Computed values

diamond-cubic Ge (Fd-3m), interstitial Si, neutral | DFT-HSE06 (remark: from a small supercell, whose images affect the defect strongly) | Si–Ge distance (5th nearest Ge atom) 2.99 Å | k$_{stretch}$(Si–Ge) for the 5th nearest Ge 0.9 eV/Å² | Si–Ge distance (6th to 7th nearest Ge atoms) 3.02 Å | bond-stretching force constant k between Si and its 6th through 7th closest Ge atoms 0.7 eV/Å²